Calculated properties

| formula | symmetry | theory | remark | result |
|---|---|---|---|---|
| Eu2GeI6 | P-31m | r2SCAN+rVV10 | - | sizes of spin moments (with spin-orbit coupling, Eu) 6.90 μB; net spin moment (with spin-orbit coupling) 13.96 μB per formula unit |
| Sr4InO5 | I4 | r2SCAN meta-GGA | - | field gradient Vzz (Sr) 2.09 ×10²¹ V/m²; field gradient's asymmetry (Sr) 0.69; quadrupole coupling size (Sr) 15.4 MHz; highest NQR line (Sr) 2.46 MHz; field gradient Vzz (In) -10.2 ×10²¹ V/m²; field gradient's asymmetry (In) 0.00 |
| rhombohedral Br1 Cl1 H1 Pr1 | R3m, no. 160 | r2SCAN+rVV10 | 4f levels left out | energy above hull 1 meV/atom; density 4.60 g/cm³ |
| triclinic Co(AsF<sub>6</sub>)<sub>2</sub> (cobalt(II) hexafluoroarsenate) | P-1, no. 2 | r2SCAN+U+rVV10 | - | largest spin moment within a sphere 2.66 μB |
| tetragonal Ag2 Mg1 Sn1 Te4 | I-4, no. 82 | r2SCAN+rVV10 | - | hole mass (in the ab plane) 0.62 m_e; hole mass (along c) 0.49 m_e |
| monoclinic In3 N3 Sc2 Zr4 | C2/c, no. 15 | r2SCAN meta-GGA | - | volume 17 Å³/atom |
| hexagonal Ca2 I1 Zn2 | P6<sub>3</sub>/mmc, no. 194 | r2SCAN+rVV10 | - | field gradient Vzz (Ca) 0.54 ×10²¹ V/m²; field gradient's asymmetry (Ca) 0.00; quadrupole coupling size (Ca) 0.536 MHz; highest NQR line (Ca) 0.115 MHz; field gradient Vzz (Zn) 3.64 ×10²¹ V/m²; field gradient's asymmetry (Zn) 0.00 |
| orthorhombic Au5 Ba2 Bi3 | Ibam, no. 72 | r2SCAN+rVV10 | - | states at the Fermi level 0.31 per eV per atom |
| hexagonal Cu1 Sm1 Sn1 | P6<sub>3</sub>mc, no. 186 | r2SCAN meta-GGA | - | permittivity at 633 nm (ε1) 2.0; permittivity at 633 nm (ε2) 33 |
| triclinic F6 K2 Sr1 | P-1, no. 2 | r2SCAN shifted to the HSE06 gap | - | refractive index at 589 nm (at 33° from c) 1.40; refractive index at 589 nm (at 45° from a) 1.41; refractive index at 589 nm (at 29° from b) 2.57 |
| tetragonal Ag1 Au1 La1 Si2 | I-4m2, no. 119 | r2SCAN meta-GGA | - | volume 20 Å³/atom |
| monoclinic Ac1 Ga1 S3 | C2/m, no. 12 | r2SCAN+rVV10 | - | energy of formation -1.7 eV/atom |
| orthorhombic Cd1 Mg1 O4 Pb1 | Imma, no. 74 | r2SCAN meta-GGA | - | nearest neighbours (Mg–O) 2.13 Å; nearest neighbours (Pb–O) 2.13 Å; nearest neighbours (Cd–O) 2.18 Å |
| orthorhombic Ag4 Sr3 Zn4 | Immm, no. 71 | r2SCAN meta-GGA | - | absorption of a small sphere in water (400 to 700 nm) 27 μm²/μm³; absorption of a small sphere in water (700 to 1350 nm) 4.1 μm²/μm³ |
| FrAuBr3 | I4/mmm | r2SCAN+rVV10 | - | nearest neighbours (Au–Br) 2.45 Å; nearest neighbours (Fr–Br) 3.88 Å |
| monoclinic Cs2 F8 Hg3 | C2/m, no. 12 | r2SCAN meta-GGA | - | energy of formation -2.0 eV/atom |